First-principles data

Sc₃PO₂ (space group C2/c)
functional: r²SCAN
cell volume per atom: 14 Å³ per atom

B3N2As (space group R32), -0.75% biaxial strain in the (0001) plane
functional: rVV10
cell volume per atom: 13 Å³ per atom

Sc₆AsS₄ (space group Cmcm)
functional: r²SCAN
average DOS within approximately ±0.4 eV of the Fermi level: 0.591 states/eV per atom

GaIr₄La₂Si₃ (space group P-4m2)
functional: LDA
cell volume per atom: 17 Å³ per atom

calcium dioxide (CaO₂) (space group Pa-3)
functional: MACE-MPA-0 (machine-learned potential)
E_f: -2.1 eV atom⁻¹
observed: CaO2 (tetragonal, I4/mmm): formation enthalpy -659 kJ/mol

PuGe (space group Pnma)
functional: PBEsol
cell parameter a: 8.452 Å
b lattice parameter: 3.981 Å
cell parameter along the c axis: 5.249 Å
density: 11.91 g cm⁻³
mean nearest-neighbor separation: 2.782 Å
min. Pu–1NN distance: 2.941 Å

Ge2STe (space group R3m)
functional: PBEsol
remark: without LO-TO splitting
highest optical phonon frequency at Γ: 207 cm⁻¹

C₆HCl₂N₃O₆ (space group C2), at p = 1.5 GPa
functional: HSE06+D3
remark: doubtful
hole effective mass m_h* harmonically averaged over directions: 5.853 m_e

TlY₂RbSe₄ (space group P-6m2), +1% isotropic strain within the (11-20) plane
functional: LAK
hole effective mass m_h* harmonically averaged over directions: 0.758 m_e

CuPt-ordered In₀.₅Ga₀.₅Sb
functional: SevenNet-l3i5 (machine-learned potential)
E_f: -0.1 eV atom⁻¹

NiPd₅ (space group P-62m)
functional: EAM (force field)
remark: without LO-TO splitting
highest optical phonon frequency at Γ: 214 cm⁻¹

RhCoCl₆ (space group R-3), at p = 6 GPa
functional: r²SCAN
remark: doubtful: the run may have ended in a false, metastable or unconverged electronic or spin state
cell parameter a: 5.721 Å
cell parameter along the c axis: 15.50 Å
density: 4.246 g cm⁻³
mean nearest-neighbor separation: 2.311 Å
min. Co–1NN distance: 2.334 Å
maximum distance from Co to its first-shell neighbors: 2.334 Å